Calculated properties

When V₂MoSn (space group Ama2, orthorhombic) (-0.75% biaxial strain parallel to (010)) is calculated with BEEF-vdW (remark: doubtful: the average over energy may be far from the value at the Fermi level itself, and can even change the other way), the density of electronic states g(E) within roughly 0.2 eV on either side of the Fermi level is 0.650 states/eV per atom.
When YMgAsO (space group P4/nmm) is calculated with PBEsol, the lowest zone-center optical phonon frequency (negative if imaginary) is 51.08 cm-1.
We ran HSE06 on SrCu₂GeO₄ (space group I-42m, tetragonal) (remark: doubtful) and found that its computed bandgap is 1.01 eV.
When Sr₂Sn (space group Pnma, orthorhombic) is calculated with WC (remark: doubtful: the gap is so narrow that the bands may be inverted), the hole conductivity effective mass (directional harmonic mean) is 0.208 m_e.
We ran rev-vdW-DF2 on ZrWSe₂Te₂ (space group P-3m1, trigonal) and found that its c33 is 47.17 GPa, its c44 is 22.82 GPa and its Poisson's ratio from the Hill-averaged bulk and shear moduli is 0.235.
When AlAsSiS (space group P3m1, trigonal) (+1% biaxial strain parallel to (0001)) is calculated with r2SCAN+D3(BJ), the hole conductivity effective mass (directional harmonic mean) is 0.480 m_e, the median energy of optical excitations is 5.101 eV, the strain energy per atom is 2.157 meV atom⁻¹ and the ⟨σ∥⟩ (tension positive) is 1.549 GPa.
When Na₄AuI₂Cl (space group P-1, triclinic) is calculated with r2SCAN, the computed minimum direct energy gap is 2.650 eV.
When Co2IrNi3Ga2 (space group P-4m2) (+1.5% biaxial strain in the (001) plane, other dimensions held) is calculated with PBEsol, the density of electronic states g(E) within roughly 0.2 eV on either side of the Fermi level is 0.909 states/eV per atom, the spin polarisation of the electronic states near the Fermi level is -50.85 %, the largest atomic spin magnetic moment is 1.521 μ_B, the strain energy per atom is 7.417 meV atom⁻¹ and the ⟨σ∥⟩ (tension positive) is 6.370 GPa.